[r2SCAN+SOC] La6SnP2Se3 [P-1], neutral P vacancy, 36-atom cell: D(E) averaged from about 0.4 eV below to about 0.4 eV above E_F = 0.425 states/eV per atom